When BeB2S4 (Pc) is calculated with r2SCAN, the formation energy is -0.7 eV/atom.
We ran an independent-particle absorption spectrum (r²SCAN+rVV10, shifted to HSE06's gap) on GaS (C2/m) (gap: HSE06, wavelength: 589, thickness: 500) and found that its Abbe number is 13.4.